DFT results

trigonal CHfN2Ti2 (P-3m1, #164), Bi_Ti defect, 1 in 8 / rSCAN / electronic density of states near the Fermi level (within about 0.4 eV) 0.305 states/eV per atom
GeSi11 (P3m1) / DFT (PBEsol) / calculated largest gap near EF 0.247 eV / calculated HOMO-LUMO energy gap ΔEHL 0.247 eV
MoSe2, Nb_Mo defect in a sheet, 25% Nb / DFT (PBEsol) / calculated largest gap near EF 1.464 eV / calculated HOMO-LUMO energy gap ΔEHL 0.000 eV
(100)-oriented FeB-type HfSi surface, 6.8 Å film / rVV10 / work function φ 3.25 eV